First-principles data

Q: What does transition-state theory on ωB97M-V//PBE0-D3(BJ) give for the gas-phase reaction YCp3 + H2O → YCp2(OH) + CpH (remark: not checked against measurements; the saddle lies below the separated products; the barrier from the reactants' complex may be much higher)?
A: The log10 of the pseudo-first-order rate coefficient (s⁻¹) at 200 °C under 100 Pa of the co-reactant is 1.2, the log10 of the pseudo-first-order rate coefficient (s⁻¹) at 300 °C under 100 Pa of the co-reactant is 1.5 and the log10 of the pseudo-first-order rate coefficient (s⁻¹) at 400 °C under 100 Pa of the co-reactant is 1.8.

Task: estimate the PBE0-D3(BJ)//ωB97X-D3(BJ) result for the gas-phase dissociative ionization e⁻ + ZnMe(SMe) → Zn(SMe) + CH3⁺ + 2 e⁻ (remark: not checked against measurements).
Answer: minimum energy thermochemically required for the reaction at 0 K 12.98 eV

Task: estimate the rev-vdW-DF2 on r²SCAN+rVV10 geometries result for one Ti atom on free-standing pristine monolayer 1H-MoS2, at 2% biaxial tension (remark: the same calculation in r2SCAN+rVV10 missed its lab check).
Answer: binding energy at the most stable site, relative to the free atom (positive = bound) 2.74 eV and transition-state energy relative to the isolated atom, for passage through the sheet -1.82 eV

Q: What does ωB97M-V/SMD//B3LYP-D4 give for the reaction of Si(OH)3-NH2 (SiN cluster model) with liquid water to break the Si-N bond (associative mechanism, in pure water, 6 extra water molecules treated explicitly) (remark: this method missed its lab check; the change with temperature is unreliable; ωB97M-V's Si-N barriers are far below those from measured etch rates)?
A: The overall free-energy barrier ΔG‡ (80 °C, largest climb from the reactants or any earlier minimum) is 60.8 kJ/mol, the log10 of the Eyring rate constant per bond (s⁻¹) in pure water at 80 °C is 3.9, the overall free-energy barrier ΔG‡ (160 °C, largest climb from the reactants or any earlier minimum) is 77.4 kJ/mol and the log10 of the Eyring rate constant per bond (s⁻¹) in pure water at 160 °C is 3.6.

Q: What does HSE06 give for copper at an interstitial site (Cu_i) in zinc-blende ZnSe (F-43m, cubic) (μi = μi(pure element) for every species) (remark: a lower state may be missing; not checked against measurements)?
A: The formation energy with the Fermi level at midgap is 1.02 eV, the preferred defect charge q with the electron chemical potential at mid-gap is 1 e and the defect formation energy at the valence band maximum (q = +1) is -0.19 eV.

Q: What does transition-state theory on rev-vdW-DF2//r²SCAN+rVV10 (no better than guessing on published processes) give for the initial uptake of tetrakis(dimethylamido)hafnium after the inhibitor methanesulfonic acid (100 Pa; a full layer wherever it stays) on pristine Cu(111) compared to a-SiO2 with a surface OH density of 4.1 per nm² (gas-phase precursor at a pressure of 10 Pa) (remark: this method missed its lab check on sticking probabilities; first steps on ideal surfaces, not a film's selectivity; one patch of a glass that a learned potential made; the limits are for a further step that takes 1 s or no time; the slab has a lower form; this approach missed its lab check on selectivity; uptake on Cu(111) is rough; uptake on SiO2 is rough)?
A: The lower bound on the base-10 logarithm of the uptake rate on Cu(111) relative to SiO2 at 150 °C is -2.1 and the upper limit of log10 of the uptake rate on Cu(111) over that on SiO2 at 150 °C is 21.5.

Q: What does r²SCAN-D4//ωB97X-D3(BJ) give for the gas-phase dissociative electron attachment e⁻ + Al(vinyl)3 → Al(vinyl)2⁻ + C2H3 (remark: not checked against measurements)?
A: The minimum energy thermochemically required for the reaction at 0 K is 2.68 eV.

Task: estimate the r²SCAN+rVV10 result for (1-ethyl-1,4-cyclohexadiene)(ethylbenzene)ruthenium adsorbed on a full inhibitor layer of aniline (bound by aniline → C6H6N* + ½ H2; 1.9 per nm²), less one molecule per cell, on clean Ru(0001) (1.57 nm² periodic slab model).
Answer: minimum distance between ruthenium atoms of the molecule and surface ruthenium atoms 2.40 angstrom, z(Ru, precursor) − z(top heavy atom, undisturbed layer) -0.4 angstrom and adsorbate net charge from Bader analysis -0.58 e

Q: What does a collision-limit estimate on CCSD(T)//PBE0-D3(BJ) give for the gas-phase reaction Fe(EtCp)2 → Fe(EtCp) + EtCp (remark: not checked against measurements; a ground state's spin is unsure)?
A: The log10 of the upper limit to the high-pressure-limit rate constant (s⁻¹) at 200 °C is -31.7, the log10 of the upper limit to the high-pressure-limit rate constant (s⁻¹) at 300 °C is -22.3 and the log10 of the upper limit to the high-pressure-limit rate constant (s⁻¹) at 400 °C is -15.6.

Q: What does detailed balance with unit sticking on r²SCAN+rVV10//rev-vdW-DF2 give for Al(CH3)ClI adsorbed on Al-terminated θ-CuAl2(001) (remark: the same calculation in rev-vdW-DF2 missed its lab check on binding energies)?
A: The log10 of the rate constant for desorption in s⁻¹ at 200 °C is -0.8, the log10 of the rate constant for desorption in s⁻¹ at 300 °C is 2.3 and the log10 of the rate constant for desorption in s⁻¹ at 400 °C is 4.5.

Q: What does a mean-field microkinetic model on r²SCAN+rVV10//rev-vdW-DF2 (worse than guessing on published processes) give for thermal ALD of Al3Sc on Al/Sc-terminated Al3Sc(111) from Sc(Me-amd)Cp2, then Al(N(CH3)2)3, then H2 (doses: 10 Pa for 2 s then 100 Pa for 10 s then 100 Pa for 10 s, with 5 s purges, Me-amd: N,N'-dimethylacetamidinate) (remark: this model missed its lab check; the model has no sink for the precursor's carbon, so any that stays limits growth; saturation is unsure, as dense layers rebuild the surface; no growth of Al3Sc, with solid ScN favoured; that may be false, as this functional puts deposition too far uphill; not yet steady)?
A: The net areal density of Al atoms added per cycle at 400 °C is 0.00 atoms/nm² and the net areal density of Sc atoms added per cycle at 400 °C is 0.039 atoms/nm².

Task: estimate the LAK on r²SCAN geometries result for an O atom (bonded to 1 In, 1 Ga and 2 Zn; to 1 In, 1 Ga and 1 Zn without the defect; 2.56 Å from the defect) at an O vacancy (charge +2; the missing O was bonded to 1 In and 3 Zn; nearest metals Zn at 2.0 Å, Zn at 2.1 Å, In at 2.3 Å, Zn at 2.6 Å and In at 3.2 Å) in amorphous InGaZnO4 (a-InGaZnO4) (remark: such values missed their lab check; a learned potential made the glass).
Answer: ¹⁷O quadrupolar coupling constant C_Q 2.49 MHz